Calculated properties

rev-vdW-DF2 predicts that a Mo(CO)4 surface species on tetragonal MoSi2(110) with Mo and Si in the outermost layer (remark: a ligand is bound by another atom than usual) has a closest Mo(ads)–Si(surf) contact of 2.49 angstrom, a minimum Mo(ads)-Mo(surf) bond distance of 3.10 angstrom, a closest C(ads)–Mo(surf) contact of 1.98 angstrom, a closest C(ads)–Si(surf) contact of 2.35 angstrom, a closest O(ads)–Mo(surf) contact of 2.40 angstrom and a maximum Mo-C bond length within the adsorbate of 2.33 angstrom.

HSE06 gives Fe replacing Ga near the interface of an amorphous Al2O3 layer on amorphous InGaZnO4 (0.4 Å into the amorphous InGaZnO4 from interface 2, at a site bonded to 5 O, Fermi level at the VBM of amorphous InGaZnO4, against bcc Fe and α-Ga) (remark: one site in one model; a hybrid's energy for a metal is a doubtful reference; not checked against measurements) an E_f (q = +1) of -0.72 eV, an E_f (q = 0) of 0.42 eV and an E_f (q = -1) of 3.34 eV.

optB88-vdW//rev-vdW-DF2 gives the reaction C6H6* → cyclo[CCHCHCHCHCH]* + H* on Si/Ti-terminated C54-TiSi2(131) (axes a < b < c) (remark: the same calculation in rev-vdW-DF2 missed its lab check) an E_a from the adsorbed reactant of 1.47 eV and an E_a,app (from the gas-phase reactant) of 0.05 eV.

r2SCAN gives a •N≡Ga3 dangling bond with an added F, near the interface of Al2SiO5 on GaN(0001) (N-face GaN(000-1)/Al2SiO5, interface no. 2, 1.2 Å on the GaN side) (remark: one site in one model; one charge is only metastable; a lower structure may be missing; the passivant doesn't stay bonded at the defect; the defect moves or rebonds away from this site; its depth differs with its charge; the same calculation in HSE06 missed its lab check) an ε(0/-1) − E_VBM, GaN of -0.05 eV.

r²SCAN on HSE06 geometries predicts that F on O's site next to Y on Zr's site in ZrSiO4 (space group I41/amd) (charge +1, spin 1/2, about C1 symmetry, nucleus: O with 1 Si at 1.66 Å and 2 Zr at 2.23 to 2.28 Å, 2.44 Å from the atom with the most spin) (remark: the sign means little, as η is near 1) has a ¹⁷O NQCC of 3.43 MHz.

r2SCAN predicts that monolayer TiOI2 in the NbOI2 structure (optimized after seeding polar displacements) (remark: not checked against measurements) has an absolute VBM position (referenced to the vacuum above) of -5.577 eV and a conduction band minimum relative to the top vacuum level of -5.048 eV.

one-shot HSE06 on r²SCAN+rVV10 orbitals and geometries gives a polar o-phase (Pca21) ZrO2 (011) film with 8 layers of metal ions and vacuum on both sides (P_s along c, 1 × (OH⁻ on the + face, H⁺ on the − face) adsorbed per cell of area 38 Å²) (remark: not checked against measurements; the bare film is only metastable) a reaction energy relative to the bare film per pair of charges added to the surfaces, with uptake of H2O (negative if favorable) of -2.449 eV.

RPBE//r²SCAN+rVV10 gives the reaction FeCl2* + F* → Fe vacancy + FeFCl2(g) at a top Fe atom (originally bonded to 5 F) on fivefold site of FeF3(01-12) (1.33 nm² supercell) (remark: not checked against measurements; a state may be metastable) an energy cost of releasing the etch product from the surface into the gas phase of 1.05 eV.

r²SCAN+rVV10 predicts that the band of the O-H stretch of hydrogen-bonded OH bonded to Si (one mode per cell) at the reacting site before the step O-Ru(C5H5)* + HCOOH → O-Ru(O2CH)* + CpH (earlier: RuCp2 binds at O-H and loses Cp as CpH) on (101) surface of α-cristobalite SiO2 with 4.9 Q³ silanols/nm² (1.6 nm² surface cell) has an average bond length for the stretching mode of 0.977 angstrom, a longitudinal interatomic force constant (Cartesian IFC) of the bond of 43.5 eV/Å² and a HB length (H...O) of 2.10 angstrom.

RPBE gives the Br–vacancy complex in cubic Co (cobalt metal) (space group No. 225) (FM, Br coordinated by 12 Co) a lowest of the three local vibrational mode energies of Br (host atoms fixed) of 11 meV, a second-lowest of the three local vibrational mode energies of Br (host atoms fixed) of 11 meV and a highest Br vibrational frequency ħω in the rigid-lattice approximation of 11 meV.

CCSD(T) with a fixed core hole on r²SCAN+rVV10 geometries predicts that a C atom (bonded to 2 H and C) of gaseous isobutene (isolated-molecule calculation) has a ΔE_B(C 1s) relative to C bound to 4 H in CH4(g) of -0.91 eV.

DD-PBE0 on HSE06 geometries gives a pair made of an indium-for-tin substitution and an aluminum-for-tin substitution (InSn–AlSn) in rutile tin(IV) oxide (charge -1, spin 1/2, about Cs symmetry, nucleus: Sn with 6 O at 2.01 to 2.18 Å, 2.18 Å from the atom with the most spin) (remark: the isotropic part lacks core polarization) an a_iso(¹¹⁹Sn) of 130 MHz and an anisotropic part (A∥ − a)/2 of the ¹¹⁹Sn hyperfine interaction of 6.90 MHz.

rev-vdW-DF2 predicts that AlH(Me-amd) adsorbed on Al/Cu-terminated η2-CuAl(001) (axes b < c < a) (Me-amd: N,N'-dimethylacetamidinate) (remark: this method missed its lab check) has a formation energy relative to Al(s), CH4(g), NH3(g) and H2(g) of 1.75 eV.

r2SCAN predicts that a pair made of silicon on the hafnium site and a nitrogen-for-oxygen substitution (SiHf–NO) in zircon-type hafnium(IV) silicate (charge state +1) has a q_Bader(Si) for one atom 3.5 Å from the defect center of 3.18 e and a q_Bader(Hf) for one atom 5.6 Å from the defect center of 2.73 e.

optB88-vdW//rev-vdW-DF2 predicts that the reaction CH3OH* + F* → CH3O* + HF* on Rh(111) precovered with 9.9 F per nm² (1.01 nm² cell) (remark: not checked against measurements; an adsorbed state may be short-lived) has a reaction energy for separately adsorbed reactants and products of -0.48 eV.

PBE0-D3(BJ) on r²SCAN+rVV10 geometries gives the reaction Al-O + NH3 → Al-NH2 + H-O of one molecule with one Al-O bond in non-crystalline LaAlO3 (for cleavage of one typical Al–O bond of length 1.76 Å, Al center bound to 4 O, departing O bound to 2 Al and 1 La, angles at O of 120° and 134° to the bond) (remark: the same calculation in r2SCAN+rVV10 missed its lab check on reaction energies; a learned potential made the glass; other bonds change too; the search is unsure in glasses with a metal; the attacked bond doesn't fully break) an energy change on reaction, starting from the free gas and the gas-free glass (negative when favoured) of 1.10 eV.

HSE06-D3(BJ)//r²SCAN+rVV10 predicts that the etch step (*Ge)2GeI2 → the surface without it + GeI2(g) (GeI2 leaving; once the site has reacted with 1 HI) on mono-H-terminated Ge(111), one H per top-layer Ge (1.25 nm² supercell) (remark: r2SCAN+rVV10 missed its lab check on barriers; the saddle may be that of another motion) has an energy barrier of 1.57 eV and an overall barrier including desorption (largest rise from any state to a later one) of 2.55 eV.

r2SCAN predicts that an O dangling bond (backed by one Si) with added CH3 near the interface of SiO2 on Si0.75Ge0.25(001) strained to Si (5.4 Å into the a-SiO2 from interface 1) (remark: one site in one model; the site was built around H, so may be tight; a lower structure may be missing; not checked against measurements) has a passivation reaction energy (negative if exothermic) exchanging atoms with graphite and H2 molecules (Fermi level at mid-gap of Si0.75Ge0.25) of -1.95 eV and a passivation energy using CH4, liberating 1/2 H2, negative when exothermic, with E_F at gap centre of Si0.75Ge0.25 of -0.71 eV.

CCSD(T)//ωB97X-D3(BJ) gives the homogeneous gas reaction in which MoOF4 and Zn(C2H5)2 swap ligands to yield MoO(C2H5)F3 and Zn(C2H5)F (remark: not checked against measurements) a molar reaction enthalpy Δ_rH at T = 298 K of -13.1 kJ/mol.

r²SCAN+rVV10 predicts that a T-phase (P4mm) KNbO3 (001) layer between two grounded Au (001) contacts (film of 16 cation planes ending in NbO2 below and KO above, gold (fcc) electrodes adopting the film's in-plane lattice, abrupt single-domain model, polarized toward the top interface by spontaneous reversal from the opposite polarity, planes counted from the interface P points away from) (remark: not checked against measurements) has a polar cation–anion off-centring along the film normal in cation layer 13 of 0.20 angstrom, a polar cation–anion off-centring along the film normal in cation layer 14 of 0.15 angstrom, a polar cation–anion off-centring along the film normal in cation layer 15 of 0.20 angstrom and a polar cation–anion off-centring along the film normal in cation layer 16 of 0.04 angstrom.

r²SCAN with semicore states predicts that an O atom (bonded to 1 In and 2 Ga at 1.84 to 2.22 Å) in amorphous In-Ga-Zn oxide (In:Ga:Zn = 1:3:2) (defect-free, quenched sample 8) (remark: such values missed their lab check; a learned potential made the glass) has a C_Q(¹⁷O) of 4.29 MHz.

PBEsol predicts that a perovskite (CaTiO3)_8 cell with Zn occupying 1 and Ta occupying 2 of the Ti positions (most favorable arrangement found, cell and ions relaxed, space group P1, referred to pseudo-cubic axes a ≤ b ≤ c) (remark: not checked against measurements; the cell is polar, so this may be a frozen ferroelectric's response; includes local shifts around the defects) has an ionic polarization P_ion (nominal charges) of 5.0 μC cm⁻².

CCSD(T)//ωB97X-D3(BJ) predicts that the gas-phase ion-pair formation e⁻ + S(OH)(OtBu) → S(OtBu)⁺ (as loosely held pieces) + OH⁻ + e⁻ (remark: not checked against measurements) has a thermodynamic energy threshold E_thr at 0 K of 9.32 eV.

r²SCAN molecular dynamics gives the recoil ejection of SiHCl from the surface of Si0.5Ge0.5(100)-(2×1), with one H on each dimer atom, then modified (added HCl: 3.3 per nm²) (kick along the outward normal to the group SiHCl as a whole, which has 2 Si-Ge bonds to the surface and whose Si lies 3.49 Å below the highest atom, 1.22 nm² cell at 0 K, one trajectory after a recoil of 5.953 eV) a kinetic energy of SiHCl along the surface normal at t = 244 fs of 0.35 eV.